{"compound": "CoLiO4P", "space_group": "C2/c", "system": "Co_Li^{0} center, cell size N_atoms = 42", "method": "r2SCAN", "total spin magnetic moment of the cell [μ_B]": 20, "maximum local spin moment [μ_B]": 2.614}
{"compound": "ZnMoO4", "space_group": "P2/c", "system": "Sb substituting for Mo, 1 in 4", "method": "r2SCAN+D3(BJ)", "total spin magnetic moment of the cell [μ_B]": 1, "maximum local spin moment [μ_B]": 0.203}
{"compound": "CuC3NH4I", "system": "V_N^{0} center in a sheet, cell size N_atoms = 40", "method": "LDA", "remark": "doubtful: the moment doesn't fit the electron count, so bands are partly filled on this k-mesh", "total spin magnetic moment of the cell [μ_B]": 0.778, "maximum local spin moment [μ_B]": 0.080}
{"compound": "BaCaO8Ru2", "space_group": "P-1", "system": "Cl_O center (4-fold site), 1 in every 24 substituted", "method": "r2SCAN+D3(BJ)", "total spin magnetic moment of the cell [μ_B]": 11, "maximum local spin moment [μ_B]": 0.912}
{"compound": "HfO8SiTi2", "space_group": "P2", "system": "N_O center (next to 1 Si), 1 in every 16 substituted", "method": "r2SCAN", "total spin magnetic moment of the cell [μ_B]": 1, "maximum local spin moment [μ_B]": 0.663}
{"compound": "MoS5TeW2", "space_group": "P3m1", "system": "V_S^{0} center (site 3 of 5), cell size N_atoms = 36", "method": "SCAN+rVV10", "total spin magnetic moment of the cell [μ_B]": 0.072, "maximum local spin moment [μ_B]": 0.022}
{"compound": "CaPS3", "space_group": "P21/c", "system": "Sb substituting for S (site 2 of 3), 1 in 24", "method": "r2SCAN", "total spin magnetic moment of the cell [μ_B]": 1}
{"compound": "Cu2MgO8P2", "space_group": "P1", "system": "P_i^{0} center, cell size N_atoms = 26", "method": "r2SCAN", "remark": "doubtful: the moment doesn't fit the electron count, so bands are partly filled on this k-mesh", "total spin magnetic moment of the cell [μ_B]": 1.582, "maximum local spin moment [μ_B]": 0.519}
{"compound": "CoIrRu2", "space_group": "P-6m2", "system": "Pt_Co center, 25% Pt doping", "method": "mTASK", "remark": "doubtful", "total spin magnetic moment of the cell [μ_B]": 6.657}
{"compound": "kaliochalcite (Cu2H3KO10S2)", "system": "Au_Cu center, 1 in every 4 substituted", "method": "r2SCAN", "remark": "doubtful: a missing or small moment may come from starting with too little spin, or none", "total spin magnetic moment of the cell [μ_B]": 2}
{"compound": "BaO3Zr", "space_group": "I4/mcm", "system": "Si_O center (4-fold site), 1 in every 24 substituted", "method": "r2SCAN+D3(BJ)-ATM", "total spin magnetic moment of the cell [μ_B]": 2, "maximum local spin moment [μ_B]": 0.740}
{"compound": "HI2La", "system": "V_H^{0} center in a sheet, cell size N_atoms = 64", "method": "r2SCAN", "total spin magnetic moment of the cell [μ_B]": 1, "maximum local spin moment [μ_B]": 0.076}
{"compound": "MnMoO6Te", "system": "V_Mn^{0} center in a sheet, cell size N_atoms = 36", "method": "r2SCAN+rVV10", "total spin magnetic moment of the cell [μ_B]": 13, "maximum local spin moment [μ_B]": 4.207}
{"compound": "AlIn6P5Sb2", "space_group": "R3m", "system": "V_P^{0} center (site 5 of 5), cell size N_atoms = 42", "method": "r2SCAN+D3(BJ)", "remark": "doubtful", "total spin magnetic moment of the cell [μ_B]": 0.375, "maximum local spin moment [μ_B]": 0.031}
{"compound": "MgGeP2", "space_group": "I-42d", "system": "Ni substituting for Ge, 1 in 8", "method": "PBEsol", "remark": "doubtful", "total spin magnetic moment of the cell [μ_B]": 0.182, "maximum local spin moment [μ_B]": 0.049}
{"compound": "ISbSe", "space_group": "Pnma", "system": "Te_I center, 12.5% Te doping", "method": "r2SCAN+rVV10", "total spin magnetic moment of the cell [μ_B]": 1, "maximum local spin moment [μ_B]": 0.400}
{"compound": "Na2NiO2", "space_group": "Immm", "system": "Al substituting for Ni, under -0.5% of biaxial strain in the (100) plane (on the ordered crystal's own axes), 25% Al", "method": "PBEsol", "total spin magnetic moment of the cell [μ_B]": 1, "maximum local spin moment [μ_B]": 0.611}
{"compound": "ZnTiN2", "space_group": "I-42d", "system": "neutral F interstitial, 40-atom cell", "method": "HSE06", "remark": "doubtful", "total spin magnetic moment of the cell [μ_B]": 1}
{"compound": "Cd4Mg2S3Se3", "space_group": "P2/m", "system": "As_Se center (next to 2 Cd and 4 Mg), 1 in every 6 substituted", "method": "r2SCAN", "remark": "doubtful", "total spin magnetic moment of the cell [μ_B]": 0.334, "maximum local spin moment [μ_B]": 0.093}
{"compound": "CoCuSnTi", "space_group": "F-43m", "system": "Bi_Sn center, 1 in every 8 substituted", "method": "GAM", "total spin magnetic moment of the cell [μ_B]": 1, "maximum local spin moment [μ_B]": 0.514}
{"compound": "CaBi2TiO6", "space_group": "R3", "system": "Sn substituting for Bi (3-fold site), 1 in 6", "method": "r2SCAN+rVV10", "total spin magnetic moment of the cell [μ_B]": 1, "maximum local spin moment [μ_B]": 0.382}
{"compound": "AtNTh", "space_group": "P4/nmm", "system": "Ge_N center, 1 in every 8 substituted", "method": "optB88-vdW", "total spin magnetic moment of the cell [μ_B]": 0.992, "maximum local spin moment [μ_B]": 0.244}
{"compound": "CaPd12", "space_group": "P6/mmm", "system": "Co_Pd center (10-fold site), 1 in every 36 substituted", "method": "HSE06", "remark": "doubtful", "total spin magnetic moment of the cell [μ_B]": 12.63}
{"compound": "CuKS", "space_group": "P6_3/mmc", "system": "Ba_K center, 1 in every 8 substituted", "method": "HSE06", "remark": "doubtful", "total spin magnetic moment of the cell [μ_B]": 0.250, "maximum local spin moment [μ_B]": 0.017}